Calculations on monoclinic Sc4CTe2S [P2/m] with DFT-r2SCAN (remark: metallic, and in good metals electrons carry most of the heat) yield a K/G of 1.45, a compressional wave velocity of 5.91 km/s, a transverse sound velocity of 3.54 km/s, a vm of 3.92 km/s, a Debye temperature θD of 431 K and a minimum lattice thermal conductivity κ_min of 0.98 W/m-K.